1. Cu4Ta3NbO12 [C2]: PBEsol+U calculated E_gap 2.22 eV
2. tetragonal lanthanum copper silicide (LaCu3Si) [#99]: DFT-r2SCAN calculated E_gap 0.00 eV
3. Rb2PdF3Br [Amm2]: DFT-r2SCAN calculated E_gap 1.68 eV
4. TiAl3-type VPt3, (100)-plane biaxial strain: +3%, cell clamped out of plane: DFT (LDA) calculated E_gap 0.00 eV